First-principles data

With r2SCAN meta-GGA, we obtain for MnO(OH)·H2O [P21] a net magnetization of 0.00 μB/atom.
Calculations on K2CuNbS4 [Fddd] with r2SCANh yield a net magnetization of 0.00 μB/atom.
With DFT (PBE), we obtain for Ti2ON [I41/amd] a net magnetization of 0.00 μB/atom.
With r2SCAN meta-GGA, we obtain for Al1 Ni2 Zn1 [P3̄m1] a net magnetization of 0.00 μB/atom.
Calculations on As2 Au2 Be1 Cs2 [C2/m] with r2SCAN meta-GGA yield a net magnetization of 0.00 μB/atom.
Calculations on Mn1 O5 V4 [C2/m] with r2SCAN meta-GGA yield a net magnetization of 0.00 μB/atom.
Calculations on Co2 La2 O3 Se2 [I4/mmm] with r2SCAN meta-GGA yield a net magnetization of 0.00 μB/atom.
With PBE0, we obtain for As1 Cs1 F6 [R3̄] a net magnetization of 0.00 μB/atom.
With r2SCAN+rVV10, we obtain for Cs2PdBr4 [P4/mmm] a net magnetization of 0.00 μB/atom.
Calculations on sphene (CaTiSiO₅) [C2/c] with r2SCAN+U yield a net magnetization of 0.00 μB/atom.
With r2SCAN+rVV10, we obtain for KOH·2H2O [P4/nmm] a net magnetization of 0.00 μB/atom.
With r2SCAN meta-GGA, we obtain for Ta3Fe3BP2 [P-62m] a net magnetization of 0.00 μB/atom.
Calculations on KYP2O6 [P63/mmc] with r2SCAN meta-GGA yield a net magnetization of 0.00 μB/atom.
With r2SCAN meta-GGA, we obtain for Cu1 Fe2 K1 O4 [C2] a net magnetization of 0.00 μB/atom.
With r2SCANh, we obtain for Ba1 O6 Pb2 Te1 [C2/m] a net magnetization of 0.00 μB/atom.
Calculations on H4 Mo3 Ru3 [P3m1] with r2SCAN meta-GGA yield a net magnetization of 0.00 μB/atom.
Calculations on B1 Br1 C1 Sr1 [Cmce] with r2SCAN meta-GGA yield a net magnetization of 0.00 μB/atom.
With r2SCAN meta-GGA, we obtain for barite-type SrSO₄ a net magnetization of 0.00 μB/atom.
Calculations on Mg1 O4 Te1 [P2₁/c] with r2SCAN meta-GGA yield a net magnetization of 0.00 μB/atom.
With r2SCAN+rVV10, we obtain for Co1 Cr2 Se4 [C2/m] a net magnetization of 0.00 μB/atom.
Calculations on B4 Re2 V1 W1 [Pmm2] with r2SCAN meta-GGA yield a net magnetization of 0.00 μB/atom.
With DFT (PBE), we obtain for Mg2 Sc1 Si2 [P4/mbm] a net magnetization of 0.00 μB/atom.
Calculations on B2 Os4 Re1 Ta1 W2 [P4/mbm] with DFT (PBE) yield a net magnetization of 0.00 μB/atom.
Calculations on Ir1 Mn2 Pt1 [I4/mmm] with r2SCAN meta-GGA yield a net magnetization of 0.00 μB/atom.
Calculations on Cu1 Ge2 O6 Sr1 [C2/c] with r2SCAN+rVV10 yield a net magnetization of 0.00 μB/atom.
With r2SCAN+rVV10, we obtain for C2 Mg1 Na2 O6 [R3̄] a net magnetization of 0.00 μB/atom.
With r2SCAN+rVV10, we obtain for C4 Cu2 Hg1 N4 [Pmmm] a net magnetization of 0.00 μB/atom.
Calculations on Nb1 Ni2 Rh1 [Pmmn] with r2SCAN meta-GGA yield a net magnetization of 0.00 μB/atom.
Calculations on Al2 F9 Tl3 [P3̄m1] with r2SCAN meta-GGA yield a net magnetization of 0.00 μB/atom.
Calculations on MgBeI4 [P-42c] with r2SCAN+rVV10 yield a net magnetization of 0.00 μB/atom.
Calculations on Cd4 Pd1 [Im3̄m] with r2SCAN meta-GGA yield a net magnetization of 0.00 μB/atom.
Calculations on scheelite-type LaAsO₄ with DFT (PBE) yield a net magnetization of 0.00 μB/atom.